Formula, Theory, Remark, 0 K thermochemical limit for the reaction [eV]
the gas-phase ion-pair formation e⁻ + BCl(NMe2) → B(NMe2)⁺ + Cl⁻ + e⁻, B2GP-PLYP-D3(BJ)//ωB97X-D3(BJ), not checked against measurements, 8.48
dissociative ionization of gas-phase GeH2I2 by electron impact to give GeH2I⁺ + I + 2e⁻, PBE0-D3(BJ)//ωB97X-D3(BJ), not checked against measurements, 10.44